DFT results

La₂Mg₃N₄ (space group R3̄m, no. 166)
functional: DFT-r2SCAN
density: 4.90 g/cm³
energy above competing phases: 71 meV/atom
cohesive energy: 4.69 eV/atom